First-principles data

r2SCAN on r2SCAN+rVV10 geometries gives a surface Al atom (bonded to 3 N, and to Si of the adsorbate; 0.1 Å above the adsorbate-free surface's top heavy atom) beside the adsorbed product of the step Si2Cl6 → SiCl3* + SiCl3* (SiCl3 = trichlorosilyl) on clean AlN(10-10) (surface concentration Γ = 1.08 nm⁻²) (remark: the product may have lower forms) a Bader charge of Al (ground state) of 2.32 e and a Bader charge of Al (with the core hole, counting its charge) of 2.11 e.